{"formula": "trigonal Al3N2P", "sg": "P3m1", "xc": "r²SCAN", "lowest zone-center optical phonon frequency (negative if imaginary) [cm⁻¹]": 128.7}
{"formula": "tetragonal Au5Ag", "sg": "P4/mmm", "xc": "MACE-MPA-0 (machine-learned potential)", "lowest zone-center optical phonon frequency (negative if imaginary) [cm⁻¹]": 34.10}
{"formula": "Ba5Mg", "sg": "P-62m", "xc": "MACE-MPA-0 (machine-learned potential)", "lowest zone-center optical phonon frequency (negative if imaginary) [cm⁻¹]": -33.82}
{"formula": "tetragonal Sr2Ca2Bi2S", "sg": "I4/mmm", "xc": "r²SCAN", "lowest zone-center optical phonon frequency (negative if imaginary) [cm⁻¹]": 49.93}